Within r2SCAN+rVV10, PtTe (space group R-3m, No. 166) is found to have a density of states within about 0.2 eV of the Fermi level of 0.440 states/eV per atom and a mean Fermi velocity of 8.350 10⁵ m/s. Within DFT-PBEsol, a (101)-oriented surface of Mn2CsP2 (space group I4/mmm, No. 139) (3.6 Å film) (remark: doubtful) is found to have a density of states within about 0.2 eV of the Fermi level of 0.356 states/eV per atom and a spin polarisation near the Fermi level of -42.46 %. Within DFT-PBE, a (001)-oriented surface of rock-salt SnC (9.5 Å film) (remark: doubtful) is found to have a density of states within about 0.2 eV of the Fermi level of 0.466 states/eV per atom. Within RPBE, the (100) surface of C54 TiGe2 (space group Fddd) (3.8 Å film) is found to have a density of states within about 0.2 eV of the Fermi level of 0.659 states/eV per atom. The (11-20) surface of WMoSb2 (space group P-6m2) (5.4 Å film) was studied in AM05, where its density of states within about 0.2 eV of the Fermi level equals 0.620 states/eV per atom. A (101)-oriented surface of GaZr2 (space group I4/mcm, No. 140) (8.4 Å film) was studied in DFT-PBEsol, where its density of states within about 0.2 eV of the Fermi level equals 1.045 states/eV per atom. A (100)-oriented surface of NiCoSi4 (space group Pmmn, No. 59) (3.8 Å film) was studied in DFT (LDA), where its density of states within about 0.2 eV of the Fermi level equals 0.440 states/eV per atom. Within DFT (LDA), the (0001) surface of Lu (space group P63/mmc) (16.1 Å film) is found to have a density of states within about 0.2 eV of the Fermi level of 2.010 states/eV per atom. An ultrathin sheet of 3R-NbSe2 (space group R3m, No. 160) (1 layer) was studied in DFT-PBEsol, where its density of states within about 0.2 eV of the Fermi level equals 0.882 states/eV per atom. Within PBE+D3(BJ), a (11-20)-oriented surface of BaSi2 (space group P6/mmm, No. 191) (12.3 Å film) is found to have a density of states within about 0.2 eV of the Fermi level of 0.312 states/eV per atom. Within DFT-PBEsol, Co2Pt3Ni (space group C2/m) is found to have a density of states within about 0.2 eV of the Fermi level of 1.094 states/eV per atom, a spin polarisation near the Fermi level of -63.78 % and a largest spin moment on one atom of 1.865 μB. PbAu2Na2Ge (space group Cm, No. 8) was studied in DFT (LDA), where its density of states within about 0.2 eV of the Fermi level equals 0.281 states/eV per atom. Within DFT-PBEsol, NiCu (space group P-6m2) (remark: doubtful) is found to have a density of states within about 0.2 eV of the Fermi level of 0.824 states/eV per atom, a spin polarisation near the Fermi level of -22.55 % and a largest spin moment on one atom of 0.179 μB. The (110) surface of LaMgSi (space group I41md) (4.6 Å film) was studied in DFT (LDA), where its density of states within about 0.2 eV of the Fermi level equals 0.759 states/eV per atom. A (101)-oriented surface of Zr2Si (space group I4/mcm, No. 140) (6.2 Å film) was studied in RPBE, where its density of states within about 0.2 eV of the Fermi level equals 1.032 states/eV per atom. Within WC, a (110)-oriented surface of L10 PtNi (9.5 Å film) is found to have a density of states within about 0.2 eV of the Fermi level of 1.560 states/eV per atom, a spin polarisation near the Fermi level of -54.84 % and a largest spin moment on one atom of 0.802 μB. Within DFT (LDA), AlSb (space group I-4m2, No. 119) is found to have a density of states within about 0.2 eV of the Fermi level of 0.399 states/eV per atom and a mean Fermi velocity of 11.37 10⁵ m/s. Within PBE+D3(BJ), an ultrathin sheet of MoSTe (space group P3m1, No. 156) (4 layers) (remark: doubtful) is found to have a density of states within about 0.2 eV of the Fermi level of 0.086 states/eV per atom. Within DFT (LDA), Ca2Au2Pb (space group P4/mbm) (remark: doubtful) is found to have a density of states within about 0.2 eV of the Fermi level of 0.389 states/eV per atom. A (110)-oriented surface of Mo6C5 (space group C2/m, No. 12) (8.9 Å film) was studied in DFT-PBE, where its density of states within about 0.2 eV of the Fermi level equals 0.479 states/eV per atom. Within rev-vdW-DF2, an ultrathin sheet of PtTiSe3Te (space group Cm, No. 8) (1 layer) (remark: doubtful) is found to have a density of states within about 0.2 eV of the Fermi level of 0.213 states/eV per atom. A (010)-oriented surface of SnIn5 (space group C2/m, No. 12) (6.8 Å film) was studied in DFT-PBEsol, where its density of states within about 0.2 eV of the Fermi level equals 0.504 states/eV per atom. CoMn (space group Pm-3m, No. 221) was studied in DFT (r2SCAN), where its density of states within about 0.2 eV of the Fermi level equals 0.745 states/eV per atom, its mean Fermi velocity equals 3.485 10⁵ m/s, its spin polarisation near the Fermi level equals 84.89 % and its largest spin moment on one atom equals 3.030 μB. Within DFT-PBE, a (100)-oriented surface of Hg2Ca3 (space group P4/mbm, No. 127) (4.2 Å film) is found to have a density of states within about 0.2 eV of the Fermi level of 0.861 states/eV per atom. The (10-10) surface of Zr2TiN3 (space group P-3m1) (10.9 Å film) was studied in DFT-PBE, where its density of states within about 0.2 eV of the Fermi level equals 0.386 states/eV per atom. A (001)-oriented surface of Al5Cu (space group P2/m, No. 10) (6.7 Å film) was studied in PW91, where its density of states within about 0.2 eV of the Fermi level equals 0.525 states/eV per atom. Within PBE+D3(BJ), a (010)-oriented surface of Al5Cu2 (space group P-1, No. 2) (17.0 Å film) is found to have a density of states within about 0.2 eV of the Fermi level of 0.410 states/eV per atom. Within optB88-vdW, a sheet of 1T-TiSe2 (space group P-3m1) (3 layers) is found to have a density of states within about 0.2 eV of the Fermi level of 0.266 states/eV per atom. A sheet of AuSbS2 (space group P4mm) (1 layer) was studied in PBE+D3(BJ), where its density of states within about 0.2 eV of the Fermi level equals 0.220 states/eV per atom. A (100)-oriented surface of Fe2BaS4 (space group I4/m, No. 87) (3.6 Å film) was studied in RPBE (remark: doubtful), where its density of states within about 0.2 eV of the Fermi level equals 1.352 states/eV per atom. A (010)-oriented surface of MoWSi4 (space group Cmmm, No. 65) (7.8 Å film) was studied in DFT-PBEsol, where its density of states within about 0.2 eV of the Fermi level equals 0.498 states/eV per atom. Within DFT-PBE, a (110)-oriented surface of VTa2C3 (space group I4/mmm, No. 139) (4.4 Å film) is found to have a density of states within about 0.2 eV of the Fermi level of 0.452 states/eV per atom.